Relaxed structures from a DFT study of P on Ga's site at the As core of the 30° Shockley partial in GaAs (F-43m)

They can include metastable forms and reference structures, such as a clean host or a free molecule. Learned potentials proposed many of the starting structures, and made any amorphous part.

The defect in the dipole's cell (As288Ga287P), relaxed in r2SCAN:
576
Lattice="21.4436 -19.6645 0.9696 20.3312 19.6645 -0.8532 0 0 16.0337" pbc="T T T"
As 12.496 9.407 -0.361
Ga 28.779 10.179 -0.308
As 17.195 6.127 -0.184
As 24.161 6.131 -0.151
Ga 19.516 6.938 -0.151
Ga 26.47 6.949 -0.206
As 19.489 9.392 -0.161
As 26.448 9.412 -0.205
Ga 14.831 10.216 -0.233
Ga 21.806 10.206 -0.155
As 14.856 12.677 -0.205
Ga 17.258 3.673 -0.12
Ga 24.225 3.676 -0.099
As 21.804 12.661 -0.12
Ga 17.188 13.489 -0.129
Ga 24.112 13.479 -0.139
As 24.131 15.932 -0.068
Ga 15.208 0.393 0.046
Ga 22.03 0.402 0.043
As 17.252 15.945 -0.044
Ga 19.582 16.779 -0.016
As 12.959 -0.497 0.138
Ga 26.863 -2.856 0.235
Ga 13.059 -2.972 0.251
As 31.644 -3.584 0.394
Ga 31.624 -6.066 0.495
As 10.75 -3.908 0.489
As 8.338 -7.021 0.633
Ga 6.09 -2.896 0.745
Ga 34.001 -2.805 0.861
As 6.14 -0.425 0.862
Ga 3.901 0.445 0.968
As 41.226 -0.422 1.101
Ga 38.936 0.414 1.16
As 4.222 2.886 1.203
As 34.164 -0.363 1.277
Ga 6.585 3.684 1.264
As 6.64 6.142 1.365
Ga 34.489 3.756 1.5
As 34.525 6.201 1.523
P 10.081 -5.816 1.613
Ga 8.985 6.929 1.555
Ga 11.33 10.255 1.617
As 11.436 2.806 1.68
As 32.192 2.998 1.672
As 13.693 6.131 1.72
Ga 29.912 6.983 1.669
As 29.884 9.424 1.707
As 9.578 -0.597 1.779
Ga 13.748 3.675 1.796
Ga 27.681 3.678 1.849
As 27.623 6.135 1.791
Ga 16.02 6.946 1.805
As 16.003 9.402 1.785
As 22.96 9.384 1.845
Ga 18.328 10.214 1.84
Ga 25.268 10.199 1.813
As 18.434 2.856 1.909
As 25.384 2.856 1.91
Ga 20.747 3.669 1.919
As 20.68 6.121 1.862
Ga 22.993 6.933 1.854
As 25.204 12.646 1.871
As 18.34 12.67 1.877
Ga 20.659 13.489 1.898
As 23.221 -0.419 2.046
As 30.044 -0.406 1.954
Ga 25.521 0.403 2.008
As 20.707 15.944 1.982
Ga 23.021 16.776 1.968
As 16.278 -0.417 2.109
Ga 11.773 0.392 2.071
Ga 18.578 0.408 2.065
As 18.732 -16.787 2.204
Ga 21.043 -15.956 2.172
As 21.108 -13.501 2.244
Ga 21.098 -6.138 2.249
As 21.045 -3.685 2.184
Ga 16.42 -2.867 2.206
Ga 23.357 -2.87 2.188
Ga 16.5 -12.667 2.302
Ga 23.428 -12.683 2.257
As 16.505 -10.219 2.319
As 23.452 -10.227 2.282
Ga 18.813 -9.404 2.279
Ga 25.776 -9.413 2.328
As 18.784 -6.952 2.257
As 25.769 -6.956 2.302
Ga 14.179 -6.138 2.265
As 14.122 -3.697 2.311
As 28.054 -3.677 2.283
Ga 30.374 -2.819 2.32
Ga 11.861 -9.477 2.397
Ga 28.095 -6.134 2.376
Ga 9.546 -2.982 2.439
Ga 32.172 0.657 2.375
As 30.452 -10.258 2.482
As 11.853 -6.996 2.535
As 32.795 -6.933 2.535
Ga 7.157 -6.204 2.659
As 7.237 -3.753 2.689
Ga 7.486 0.429 2.749
Ga 35.137 -6.148 2.758
As 35.192 -3.69 2.843
Ga 37.547 -2.887 2.939
As 2.835 -0.423 2.979
Ga 0.55 0.422 3.037
As 37.791 -0.434 3.146
Ga 35.508 0.371 3.241
As 7.794 2.837 3.264
As 35.617 2.861 3.453
Ga 33.375 7.009 3.543
Ga 10.173 3.583 3.607
As 10.167 6.07 3.592
As 12.497 9.406 3.649
Ga 31.087 3.848 3.688
As 31.053 6.263 3.679
Ga 12.495 6.931 3.698
Ga 28.729 10.232 3.735
As 14.93 2.854 3.845
As 28.843 2.863 3.841
As 17.192 6.125 3.826
Ga 26.466 6.946 3.803
As 19.49 9.393 3.847
As 26.43 9.397 3.804
Ga 14.829 10.221 3.777
As 14.848 12.684 3.807
As 21.918 2.852 3.933
Ga 17.256 3.672 3.894
Ga 24.221 3.669 3.909
As 24.16 6.123 3.856
Ga 19.514 6.938 3.86
Ga 21.807 10.208 3.856
As 21.796 12.665 3.901
Ga 17.18 13.49 3.885
Ga 24.099 13.491 3.892
As 24.171 15.949 3.944
Ga 22.062 0.401 4.04
Ga 28.915 0.382 3.979
As 17.233 15.946 3.977
Ga 19.561 16.776 4
As 19.766 -0.419 4.06
As 26.629 -0.421 4.056
Ga 15.061 0.41 4.085
As 22.186 -16.782 4.17
Ga 17.579 -15.962 4.225
Ga 24.514 -15.95 4.183
As 17.577 -3.691 4.21
As 24.533 -3.691 4.216
Ga 19.88 -2.871 4.179
As 12.736 -0.433 4.196
As 17.641 -13.504 4.289
As 24.586 -13.496 4.264
Ga 19.951 -12.682 4.256
Ga 26.919 -12.685 4.328
As 19.967 -10.226 4.281
As 26.953 -10.223 4.346
Ga 15.347 -9.411 4.328
Ga 22.283 -9.41 4.282
As 15.289 -6.962 4.299
As 22.266 -6.956 4.261
Ga 17.61 -6.144 4.254
Ga 24.587 -6.144 4.29
Ga 12.932 -2.88 4.31
Ga 26.85 -2.865 4.251
As 13.035 -10.208 4.407
As 29.301 -6.932 4.406
As 31.662 -3.582 4.399
Ga 29.287 -9.406 4.458
Ga 31.631 -6.065 4.5
As 10.633 -3.653 4.528
As 8.371 -6.989 4.623
Ga 10.669 -6.137 4.564
Ga 6.157 -2.895 4.735
As 6.415 -0.433 4.822
Ga 34.042 -2.843 4.854
Ga 4.089 0.42 4.943
Ga 32.258 0.652 4.859
As 41.155 -0.423 5.131
Ga 38.867 0.416 5.202
As 4.249 2.876 5.203
As 34.382 -0.429 5.273
Ga 6.595 3.684 5.264
As 6.648 6.143 5.365
Ga 34.51 3.761 5.474
As 34.533 6.204 5.527
As 32.23 2.977 5.636
Ga 8.99 6.931 5.556
Ga 11.331 10.258 5.625
As 11.387 2.785 5.714
As 13.679 6.114 5.734
Ga 29.904 7.005 5.709
As 29.891 9.442 5.718
Ga 13.725 3.65 5.814
Ga 27.672 3.683 5.828
As 27.618 6.139 5.8
Ga 16.011 6.936 5.814
As 15.999 9.395 5.792
Ga 18.326 10.208 5.849
Ga 25.268 10.197 5.822
As 30.245 -0.349 5.948
As 18.441 2.857 5.915
As 25.376 2.855 5.919
Ga 20.752 3.671 5.927
As 20.683 6.123 5.87
Ga 22.995 6.934 5.86
As 22.96 9.386 5.855
As 25.25 12.647 5.868
As 18.336 12.664 5.887
Ga 20.652 13.488 5.913
Ga 18.596 0.408 6.038
Ga 25.484 0.401 6.046
As 20.713 15.944 5.982
Ga 23.027 16.784 5.964
As 16.305 -0.421 6.058
As 23.193 -0.423 6.073
As 18.717 -16.786 6.216
Ga 21.033 -15.954 6.184
As 21.04 -3.687 6.199
Ga 16.414 -2.873 6.204
Ga 23.352 -2.873 6.2
As 21.104 -13.499 6.253
Ga 16.505 -12.663 6.306
Ga 23.423 -12.675 6.266
As 16.501 -10.214 6.328
As 23.453 -10.22 6.29
Ga 18.81 -9.404 6.287
Ga 25.779 -9.406 6.338
As 18.777 -6.952 6.264
As 25.778 -6.948 6.308
Ga 14.16 -6.163 6.334
Ga 21.093 -6.14 6.254
As 14.123 -3.71 6.282
As 28.078 -3.658 6.287
Ga 30.403 -2.782 6.318
Ga 11.626 0.384 6.273
Ga 11.877 -9.443 6.439
Ga 28.107 -6.12 6.382
As 30.454 -10.258 6.488
As 11.871 -7.007 6.49
As 32.792 -6.931 6.547
Ga 9.52 -3.002 6.646
Ga 7.22 -6.213 6.654
As 7.222 -3.771 6.723
Ga 35.132 -6.145 6.779
As 35.176 -3.686 6.88
As 2.871 -0.414 6.92
Ga 37.526 -2.875 6.961
Ga 0.581 0.423 6.995
Ga 7.35 0.44 6.952
As 37.707 -0.415 7.202
As 9.515 -0.609 7.264
Ga 35.412 0.45 7.331
As 7.758 2.858 7.289
As 35.599 2.91 7.473
Ga 10.149 3.606 7.631
As 10.157 6.085 7.604
Ga 33.377 6.992 7.559
Ga 31.087 3.73 7.674
As 31.073 6.182 7.675
Ga 12.491 6.936 7.708
As 12.496 9.409 7.657
Ga 28.728 10.224 7.738
As 28.815 2.886 7.839
As 17.198 6.134 7.834
Ga 26.46 6.937 7.814
As 26.43 9.389 7.812
Ga 14.832 10.217 7.786
As 14.855 12.677 7.815
Ga 29.001 0.441 7.912
As 14.95 2.853 7.851
As 21.915 2.851 7.945
Ga 17.263 3.683 7.898
Ga 24.22 3.67 7.919
As 24.153 6.122 7.866
Ga 19.519 6.942 7.867
As 19.49 9.395 7.857
Ga 21.807 10.208 7.865
As 21.806 12.663 7.905
Ga 17.186 13.49 7.893
Ga 24.116 13.479 7.887
As 26.701 -0.409 8.032
As 17.25 15.945 7.974
As 24.137 15.934 7.951
Ga 19.58 16.78 8.004
As 19.726 -0.415 8.079
Ga 15.216 0.414 8.067
Ga 22.028 0.399 8.06
As 22.193 -16.781 8.17
Ga 17.58 -15.956 8.24
Ga 24.521 -15.953 8.182
As 17.564 -3.686 8.221
As 24.544 -3.684 8.221
Ga 19.868 -2.867 8.189
As 12.971 -0.458 8.156
As 17.64 -13.5 8.297
As 24.589 -13.498 8.265
Ga 19.951 -12.681 8.266
Ga 26.923 -12.691 8.333
As 19.971 -10.225 8.286
Ga 15.342 -9.413 8.345
Ga 22.286 -9.408 8.29
As 15.324 -6.961 8.328
As 22.271 -6.953 8.265
Ga 17.626 -6.141 8.275
Ga 24.592 -6.139 8.294
Ga 12.991 -2.921 8.305
Ga 26.863 -2.857 8.251
As 13.035 -10.227 8.433
As 26.953 -10.228 8.354
As 29.296 -6.935 8.416
As 31.644 -3.583 8.411
Ga 29.286 -9.41 8.465
Ga 10.732 -6.305 8.525
Ga 31.625 -6.065 8.512
As 10.759 -3.896 8.504
As 8.394 -7.007 8.624
Ga 6.1 -2.899 8.745
Ga 34.001 -2.804 8.878
As 6.141 -0.424 8.881
Ga 3.903 0.445 8.989
As 41.225 -0.422 9.119
Ga 38.935 0.414 9.177
As 4.22 2.887 9.221
As 34.165 -0.362 9.294
Ga 6.582 3.69 9.285
As 6.638 6.146 9.385
Ga 34.491 3.753 9.519
As 34.529 6.194 9.548
Ga 8.984 6.93 9.573
Ga 11.33 10.255 9.635
As 11.43 2.811 9.698
As 32.193 2.996 9.689
As 13.692 6.132 9.738
Ga 29.913 7.001 9.687
As 29.901 9.44 9.714
As 9.585 -0.623 9.789
Ga 13.746 3.676 9.813
As 27.627 6.137 9.808
Ga 16.021 6.947 9.823
As 16.004 9.404 9.804
Ga 25.275 10.203 9.826
As 18.435 2.857 9.926
As 25.385 2.857 9.927
Ga 20.748 3.672 9.937
Ga 27.682 3.68 9.867
As 20.683 6.124 9.88
Ga 22.996 6.937 9.872
As 22.965 9.39 9.863
Ga 18.33 10.215 9.859
As 18.345 12.671 9.899
As 25.274 12.654 9.868
Ga 20.667 13.488 9.922
As 30.044 -0.406 9.971
Ga 25.522 0.404 10.025
As 20.71 15.944 10
Ga 23.025 16.775 9.982
As 16.28 -0.417 10.126
As 23.222 -0.419 10.063
Ga 11.768 0.397 10.09
Ga 18.578 0.408 10.083
As 18.73 -16.786 10.221
Ga 21.042 -15.955 10.189
As 21.049 -3.685 10.199
Ga 16.41 -2.871 10.226
Ga 23.36 -2.869 10.204
As 21.107 -13.5 10.261
Ga 16.502 -12.67 10.317
Ga 23.427 -12.682 10.274
As 16.511 -10.224 10.333
As 23.45 -10.226 10.299
Ga 18.816 -9.406 10.294
Ga 25.775 -9.413 10.346
As 18.799 -6.954 10.274
As 25.768 -6.956 10.317
Ga 14.167 -6.169 10.348
Ga 21.108 -6.138 10.263
As 14.12 -3.711 10.319
As 28.053 -3.678 10.299
Ga 30.374 -2.819 10.337
Ga 28.094 -6.134 10.392
Ga 9.563 -3.013 10.438
Ga 32.172 0.656 10.392
As 30.451 -10.258 10.5
Ga 11.893 -9.44 10.474
As 11.878 -7.003 10.523
As 32.793 -6.933 10.553
Ga 7.248 -6.202 10.647
As 7.255 -3.757 10.69
Ga 35.134 -6.148 10.776
Ga 7.499 0.416 10.765
As 35.19 -3.69 10.861
Ga 37.546 -2.887 10.957
As 2.834 -0.424 10.998
Ga 0.55 0.423 11.055
As 37.791 -0.434 11.163
Ga 35.509 0.369 11.259
As 7.797 2.828 11.277
As 35.618 2.858 11.472
Ga 10.172 3.584 11.626
As 10.166 6.07 11.611
Ga 33.382 7.009 11.573
Ga 31.088 3.85 11.704
As 31.058 6.264 11.691
Ga 12.495 6.931 11.716
As 12.496 9.406 11.667
Ga 28.743 10.229 11.742
As 17.193 6.127 11.843
Ga 26.47 6.95 11.818
As 26.44 9.4 11.816
Ga 14.828 10.221 11.795
As 14.847 12.684 11.825
As 14.93 2.854 11.86
As 28.845 2.866 11.859
Ga 17.256 3.673 11.91
Ga 24.223 3.673 11.925
As 24.164 6.127 11.872
Ga 19.516 6.94 11.877
As 19.495 9.396 11.865
Ga 21.814 10.211 11.873
As 21.831 12.668 11.914
Ga 17.179 13.49 11.902
Ga 24.15 13.487 11.894
Ga 28.915 0.384 11.997
As 21.92 2.855 11.95
As 17.234 15.946 11.994
As 24.182 15.946 11.955
Ga 19.561 16.777 12.016
As 19.77 -0.417 12.077
As 26.63 -0.42 12.073
Ga 15.061 0.409 12.1
Ga 22.064 0.405 12.057
As 22.185 -16.781 12.188
Ga 17.579 -15.961 12.243
Ga 24.514 -15.95 12.201
As 17.59 -3.692 12.22
As 24.534 -3.69 12.233
Ga 19.887 -2.868 12.194
As 12.738 -0.438 12.208
As 17.641 -13.503 12.307
As 24.585 -13.496 12.282
Ga 19.951 -12.682 12.273
Ga 26.918 -12.686 12.349
As 19.968 -10.226 12.299
Ga 15.354 -9.413 12.342
Ga 22.283 -9.409 12.3
As 15.347 -6.97 12.326
As 22.27 -6.955 12.279
Ga 17.639 -6.145 12.278
Ga 24.589 -6.143 12.307
Ga 12.943 -2.886 12.315
Ga 26.851 -2.864 12.268
As 26.952 -10.224 12.366
As 29.299 -6.932 12.424
As 31.66 -3.582 12.416
As 13.054 -10.223 12.452
Ga 29.286 -9.406 12.476
Ga 31.629 -6.065 12.518
As 10.653 -3.703 12.507
As 8.442 -6.989 12.61
Ga 10.779 -6.201 12.587
Ga 6.166 -2.899 12.732
As 6.417 -0.439 12.833
Ga 34.041 -2.843 12.872
Ga 32.258 0.652 12.876
Ga 4.091 0.418 12.959
As 41.153 -0.423 13.148
Ga 38.865 0.417 13.219
As 4.251 2.874 13.219
As 34.381 -0.429 13.29
Ga 6.602 3.671 13.282
As 6.65 6.134 13.383
Ga 34.513 3.756 13.495
As 34.539 6.195 13.55
Ga 8.989 6.929 13.574
Ga 11.329 10.257 13.642
As 11.385 2.773 13.732
As 32.231 2.977 13.652
Ga 29.919 7.02 13.719
As 29.945 9.457 13.709
Ga 13.723 3.643 13.831
Ga 27.676 3.692 13.845
As 13.678 6.109 13.751
As 27.629 6.151 13.816
Ga 16.01 6.934 13.831
As 15.999 9.393 13.808
Ga 25.281 10.197 13.831
As 18.441 2.857 13.931
As 25.381 2.861 13.936
Ga 20.753 3.673 13.944
As 20.687 6.125 13.886
Ga 23 6.937 13.876
As 22.969 9.391 13.873
Ga 18.326 10.207 13.864
As 25.294 12.647 13.892
As 18.343 12.664 13.898
Ga 20.662 13.487 13.917
As 30.245 -0.349 13.965
As 20.717 15.943 13.995
Ga 23.031 16.783 13.974
As 16.306 -0.427 14.07
As 23.196 -0.42 14.09
Ga 18.596 0.408 14.055
Ga 25.486 0.406 14.063
As 18.717 -16.785 14.234
Ga 21.032 -15.953 14.202
As 21.044 -3.685 14.216
Ga 16.422 -2.88 14.21
Ga 23.354 -2.87 14.218
As 21.103 -13.498 14.272
Ga 16.507 -12.661 14.326
Ga 23.422 -12.675 14.284
As 16.504 -10.213 14.35
As 23.452 -10.219 14.308
Ga 18.811 -9.404 14.308
As 18.795 -6.952 14.288
As 25.777 -6.947 14.328
Ga 14.077 -6.228 14.29
Ga 21.104 -6.138 14.277
As 14.149 -3.754 14.259
As 28.077 -3.658 14.304
Ga 30.402 -2.782 14.335
Ga 11.624 0.365 14.282
Ga 25.778 -9.405 14.356
Ga 11.904 -9.282 14.423
Ga 28.105 -6.12 14.4
As 30.453 -10.259 14.505
As 32.791 -6.932 14.563
Ga 7.268 -6.192 14.602
Ga 9.507 -3.059 14.6
As 11.789 -6.877 14.666
As 7.206 -3.767 14.74
Ga 35.13 -6.145 14.795
As 35.176 -3.687 14.896
As 2.871 -0.416 14.934
Ga 37.526 -2.875 14.977
Ga 0.581 0.423 15.01
Ga 7.364 0.411 14.963
As 37.707 -0.416 15.219
As 9.529 -0.662 15.283
As 7.768 2.837 15.306
Ga 35.412 0.448 15.35
As 35.601 2.906 15.493
Ga 10.153 3.601 15.647
As 10.158 6.081 15.621
Ga 33.374 7.006 15.566
Ga 31.088 3.731 15.689
As 31.075 6.184 15.688
Ga 12.491 6.934 15.724
Ga 29.002 0.443 15.928
As 14.943 2.837 15.867
As 28.816 2.888 15.855
As 26.702 -0.408 16.049
As 21.919 2.855 15.961
As 19.728 -0.414 16.095
As 22.194 -16.782 16.186
Ga 24.522 -15.954 16.198
As 17.566 -3.686 16.234
As 24.543 -3.683 16.239
Ga 19.87 -2.866 16.205
Ga 17.58 -15.956 16.259
As 17.64 -13.499 16.318
As 24.589 -13.499 16.281
Ga 19.95 -12.68 16.285
Ga 26.924 -12.694 16.348
As 19.971 -10.224 16.307
Ga 22.286 -9.407 16.31
As 15.315 -6.957 16.297
As 22.273 -6.952 16.289
Ga 17.619 -6.141 16.285
Ga 24.593 -6.138 16.315
As 13.026 -10.209 16.405
As 26.954 -10.23 16.371
Ga 15.338 -9.406 16.367
As 29.296 -6.936 16.433
Ga 29.286 -9.41 16.482
